Calculated properties

thermal ALD of HfSi on Si-terminated HfSi(210) (axes b < c < a) from Hf(CH3O)(MeCp)2(CH3), then SiH3N(CH3)2 (doses: 10 Pa for 2 s then 100 Pa for 10 s, with 5 s purges) was studied in a mean-field microkinetic model on rev-vdW-DF2 (worse than guessing on published processes) (remark: this model missed its lab check; the model has no sink for the precursor's carbon, so any that stays limits growth; no growth of HfSi, with solid SiC favoured; that may be false, as this functional puts deposition too far uphill), where its net Hf gain per ALD cycle at a substrate temperature of 400 °C equals 0.00 atoms/nm² and its net Si gain per ALD cycle at a substrate temperature of 400 °C equals 0.00 atoms/nm².